First-principles data

At the DFT (PBEsol) level, Sb replacing Sn (SbSn) (site 2 of 6) in Sn6Ge3Si5 [Cm, monoclinic] (dopant: Sb, 16.7%) shows an electronic density of states near the Fermi level (within about 0.4 eV) of 0.241 states/eV per atom.